HISS gives H interstitial in amorphous InGaZnO<sub>4</sub> (cooling rate 270 K/ps) (averaged over sites) (remark: a learned potential made the glass; not checked against measurements) an energy below the CB edge at which the +1 and -1 charge states have equal formation energies (only the hydride counted for -1) of -0.45 eV.